Calculated properties

| formula | space group | case | theory | remark | result |
|---|---|---|---|---|---|
| CN4Ti5 | R-3m, rhombohedral | (10-110) facet | RPBE | - | DFT (RPBE) adsorption energy for H* 0.207 eV |
| BaIn2Mg2 | I4/mmm, tetragonal | (103) facet | RPBE | - | DFT (RPBE) adsorption energy for H* 0.03 eV |
| In3PdSr2 | Cm, monoclinic | (20-1) facet | RPBE | - | DFT (RPBE) adsorption energy for H* -0.09 eV |
| Fe2Si2Zr | I4/mmm, tetragonal | (103) facet, slab: large | RPBE | relaxed again to a c axis 11% shorter than its try's | DFT (RPBE) adsorption energy for H* -0.15 eV; DFT (RPBE) adsorption energy for N* -0.24 eV; ΔE_H* − ΔE_N* (RPBE) 0.09 eV |
| Bi2NdNi2 | P4/nmm, tetragonal | (112) facet | RPBE | - | DFT (RPBE) adsorption energy for H* -0.17 eV; DFT (RPBE) adsorption energy for Cl* -1.54 eV; ΔE_H* − ΔE_Cl* (RPBE) 1.37 eV |
| Ga2TiZn | P4/mmm, tetragonal | (111) facet | RPBE | - | DFT (RPBE) adsorption energy for H* -0.189 eV |
| nickel(II) chromate (NiCrO4) | Cmcm, orthorhombic | (011) facet | RPBE | relaxed again to a volume 9% larger than its try's | DFT (RPBE) adsorption energy for H* -0.72 eV; DFT (RPBE) adsorption energy for S* 0.84 eV; ΔE_H* − ΔE_S* (RPBE) -1.56 eV |
| GeTa | Pnma, orthorhombic | (210) facet, slab: large | RPBE | - | DFT (RPBE) adsorption energy for H* -0.126 eV |
| CuGa2Ru | Cmme, orthorhombic | (110) facet | RPBE | - | DFT (RPBE) adsorption energy for H* -0.278 eV |
| L12 HfAl3 | Pm-3m | (111) surface, slab: large | RPBE | - | DFT (RPBE) adsorption energy for H* -0.153 eV |
| AgCo2Te4 | Fd-3m | (100) surface | RPBE | - | DFT (RPBE) adsorption energy for H* 0.33 eV |
| HfTeSe | P3m1 | (0001) surface | RPBE | - | DFT (RPBE) adsorption energy for H* 1.10 eV |
| Zr3N | R-3c | (11-23) surface, slab: large | RPBE | - | DFT (RPBE) adsorption energy for H* -1.26 eV; OH adsorption energy (RPBE) -2.606 eV; difference in adsorption energy (H minus OH) calculated with the RPBE functional 1.35 eV |
| Fe5Ni7 | P4/mmm, tetragonal | (113) facet | RPBE | - | DFT (RPBE) adsorption energy for H* -0.47 eV |
| Er2FeIr3 | P6_3/mmc, hexagonal | (10-12) facet | RPBE | - | DFT (RPBE) adsorption energy for H* -0.75 eV; DFT (RPBE) adsorption energy for O* -1.80 eV; ΔE_H* − ΔE_O* (RPBE) 1.05 eV |
| Hf5TaGe4 | P4/m | slab: large | RPBE | - | DFT (RPBE) adsorption energy for H* -1.17 eV |